At the r2SCAN level, trigonal SrLa2Se3 (space group P-3m1) (remark: doubtful) shows a resistivity times mean free path, ρλ (in the basal plane) of 23.18 10⁻¹⁶ Ω m².
According to PBEsol, tetragonal SrPt2ZnIn (space group I-4m2) has a resistivity times mean free path, ρλ (in the basal plane) of 13.12 10⁻¹⁶ Ω m², a resistivity times mean free path, ρλ (along c) of 13.05 10⁻¹⁶ Ω m², a Poisson's ratio (Hill average) of 0.384, a longitudinal speed of sound in a polycrystal of 3.500 km/s, a transverse speed of sound in a polycrystal of 1.517 km/s and an elastic Debye temperature of 185.1 K.
According to r2SCAN, HfIr2In (space group I4/mmm) has a resistivity times mean free path, ρλ (in the basal plane) of 73.31 10⁻¹⁶ Ω m² and a resistivity times mean free path, ρλ (along c) of 6.245 10⁻¹⁶ Ω m².
According to r2SCAN+rVV10, hexagonal TaPdCu (space group P-6m2) (in the TaNiCu lattice) has a resistivity times mean free path, ρλ (in the basal plane) of 8.824 10⁻¹⁶ Ω m² and a resistivity times mean free path, ρλ (along c) of 5.615 10⁻¹⁶ Ω m².